Calculated properties

Formula, System, Functional, Remark, Result
bare MgO(100), "one impact of a neutral 50 eV Ar atom, incident along the normal, on a line that passes 0.62 Å from O at the top and 1.48 Å from Mg at the top, slab at 0 K", PBEsol on r2SCAN geometries, "not checked against measurements; one trajectory, not a mean", "net energy change of the relaxed slab plus any departed species at rest, relative to the pristine slab and the free projectile 12.73 eV"
Si(111) surface with every top-layer atom capped by a single Cl, "one impact of a neutral 50 eV Ar atom, perpendicular incidence, target point 0.1 Å from the highest Si, line 0.10 Å from Cl lying 2.1 Å above the top and 0.10 Å from Si lying at the top, substrate at 0 K", r2SCAN+rVV10 on r2SCAN geometries, "not checked against measurements; the slab is thin for this impact; one trajectory, not a mean", "net energy change of the relaxed slab plus any departed species at rest, relative to the pristine slab and the free projectile 7.19 eV"
"initially bare Cu(111), after adding 9.1 Cl per nm²", "one impact of a neutral 35 eV Ar atom, incident along the normal, aimed at a point 0.1 Å from the middle of the widest gap between the top atoms, on a line that passes 0.09 Å from Cu 0.5 Å below the top and 1.39 Å from Cu 2.5 Å below the top, slab at 0 K", r²SCAN, "not checked against measurements; the adsorbed layer starts crowded, so much of this may come from its strain's release; collision chains can meet their periodic images in this cell; one trajectory, not a mean", "net energy change of the relaxed slab plus any departed species at rest, relative to the pristine slab and the free projectile 1.79 eV"
bare amorphous InGaZnO4, "one impact of a neutral 35 eV Ar atom, incident along the normal, on a line that passes 0.86 Å from O 2.0 Å below the top and 1.02 Å from Zn 2.0 Å below the top, slab at 0 K", RPBE on r2SCAN geometries, "not checked against measurements; one trajectory, not a mean; a learned potential made the glass", "net energy change of the relaxed slab plus any departed species at rest, relative to the pristine slab and the free projectile 2.43 eV"
clean W(100) surface, "one impact of a neutral 15 eV He atom, incidence along the surface normal, lateral distance 1.86 Å to one W at the top and 1.91 Å to another W at the top, slab temperature 0 K", r²SCAN, "not checked against measurements; a longer run might end differently; one trajectory, not a mean; too near zero to tell its sign", "net energy change after the He impact: relaxed slab with the He plus whatever left it at rest, minus pristine slab plus free He -0.01 eV"
rearranged form of amorphous Si3N4 with F and NH, "one impact of a neutral 25 eV Ne atom, incident along the normal, aimed at a point 0.1 Å from the highest Si atom, on a line that passes 0.69 Å from F 0.6 Å above the top and 0.10 Å from Si 0.8 Å below the top, slab at 0 K", r2SCAN+rVV10 on r2SCAN geometries, "not checked against measurements; one trajectory, not a mean; a learned potential made the glass", "net energy change of the relaxed slab plus any departed species at rest, relative to the pristine slab and the free projectile 4.13 eV"
single free-standing layer of hexagonal BN, "one impact of a neutral 25 eV F atom, incident along the normal, on a line that passes 0.71 Å from B at the top and 0.73 Å from N at the top, slab at 0 K", r2SCAN+rVV10 on r2SCAN geometries, "not checked against measurements; one trajectory, not a mean", "net energy change after the F impact: relaxed slab with the F plus whatever left it at rest, minus pristine slab plus free F -1.47 eV"
monolayer MoS₂, "one impact of a neutral 5 eV O atom, incident along the normal, aimed at a point 0.1 Å from the highest Mo atom, on a line that passes 1.77 Å from S at the top and 1.80 Å from S at the top, slab at 0 K", r2SCAN+rVV10 on r2SCAN geometries, "not checked against measurements; one trajectory, not a mean", "net energy change after the O impact: relaxed slab with the O plus whatever left it at rest, minus pristine slab plus free O -3.35 eV"
Cl-terminated Si₀.₅Ge₀.₅(100)-(2×1) (one Cl per dimer atom), "one impact of a neutral 25 eV Ne atom, perpendicular incidence, target point 0.1 Å from the highest Si, line 0.64 Å from Cl lying 1.9 Å above the top and 0.10 Å from Si lying at the top, substrate at 0 K", r²SCAN, "not checked against measurements; one trajectory, not a mean", "net energy change of the relaxed slab plus any departed species at rest, relative to the pristine slab and the free projectile 3.86 eV"
Mo(110) surface with θ_O = 0.5 ML in threefold hollow sites and (2×1) order, "one impact of a neutral 25 eV Kr atom, impinging along the normal, aimed 0.1 Å from the highest Mo, with the line 1.77 Å from an O atom 1.1 Å over the top and 1.78 Å from an O atom 1.1 Å over the top, surface at 0 K", RPBE on r2SCAN geometries, "not checked against measurements; one trajectory, not a mean", "net energy change of the relaxed slab plus any departed species at rest, relative to the pristine slab and the free projectile 0.37 eV"
clean monoclinic HfO₂(1̄11) surface, "one impact of a neutral 50 eV Ar atom, θ = 30°, impact parameters 0.55 Å to Hf at 1.2 Å below the top and 1.68 Å to O at 0.6 Å below the top, T = 0 K", r²SCAN, "not checked against measurements; one trajectory, not a mean", "net energy change of the relaxed slab plus any departed species at rest, relative to the pristine slab and the free projectile 3.87 eV"
rearranged form of amorphous SiO2 with F, "one impact of a neutral 25 eV Xe atom, incident along the normal, aimed at a point 0.1 Å from the highest Si atom, on a line that passes 0.89 Å from F 0.8 Å above the top and 0.10 Å from Si 0.4 Å below the top, slab at 0 K", r²SCAN, "not checked against measurements; one trajectory, not a mean; a learned potential made the glass", "net energy change of the relaxed slab plus any departed species at rest, relative to the pristine slab and the free projectile 5.32 eV"
amorphous Al₂O₃ (bare surface), "one impact of a neutral 25 eV Ar atom, perpendicular impact, aimed 0.79 Å laterally from an O atom lying 0.6 Å beneath the top and 0.88 Å from an Al atom 1.2 Å beneath the top, 0 K slab", r2SCAN+rVV10 on r2SCAN geometries, "not checked against measurements; one trajectory, not a mean; a learned potential made the glass", "net energy change of the relaxed slab plus any departed species at rest, relative to the pristine slab and the free projectile 1.39 eV"